DFT results

Crystal & Space group & Case & Method & Result & measured \\
\hline
La4Zn4InGa3 & No. 6 & - & r2SCAN & density of electronic states g(E) within roughly 0.4 eV on either side of the Fermi level 0.509 states/eV per atom & - \\
Ba2Cu2Cd2Te5 & No. 1 & P1-ordered, unlike-pair fraction 59% & SevenNet-l3i5 (machine-learned potential) & average volume per atom 32.6 Å³/atom & - \\
C6H12N2O4 & No. 2 & - & HSE06+D3 & largest N–ligand distance in the first coordination shell 1.053 Å & - \\
LiNCO & R3m & - & GW (G0W0 from r2SCAN) & calculated direct band gap 8.280 eV & - \\
TaNi2B4 & No. 71 & - & r2SCAN & density of electronic states g(E) within roughly 0.2 eV on either side of the Fermi level 0.368 states/eV per atom; Hill-averaged shear modulus GH 145.8 GPa; Young's modulus (Voigt–Reuss–Hill average) 373.5 GPa; Hill-averaged Poisson ratio 0.281; longitudinal acoustic velocity (polycrystalline average) 7.118 km s⁻¹; transverse acoustic velocity vT in polycrystalline form 3.927 km s⁻¹ & - \\
LiF2H & No. 166 & under biaxial strain of +4.5% in the (11-20) plane, other dimensions fixed & PBEsol & lowest ω_opt(Γ) (< 0 if imaginary) 132.2 1/cm; direction-averaged optical dielectric constant 1.899; directionally averaged long-wavelength refractive index 1.378 & unstrained LiF2H (R-3m): refractive index = 1.408 (at 589 nm, greatest principal value) \\
NaPtO6I & No. 149 & - & r2SCAN & hole effective mass (harmonic mean over directions) 3.434 m_0 & - \\
ScAgSe2 & No. 12 & - & optB86b-vdW & conduction-band effective mass 0.83 m_0 & - \\
Cu2CdHfSe4 & No. 121 & +0.5% uniaxial deformation along [001] & PBEsol & ΔE vs. the undeformed cell 0.045 meV atom⁻¹; tension-positive uniaxial stress 0.156 GPa & - \\
InPbTe2 & No. 123 & - & r2SCAN & density of electronic states g(E) within roughly 0.2 eV on either side of the Fermi level 0.377 states/eV per atom & - \\
Cs2MoBr5I & No. 107 & in the Rb2MoBr5I lattice & mBEEF & largest atomic spin magnetic moment 1.772 μB & - \\
Mo3GaC2 & No. 194 & - & mTASK & density of electronic states g(E) within roughly 0.4 eV on either side of the Fermi level 0.610 states/eV per atom & - \\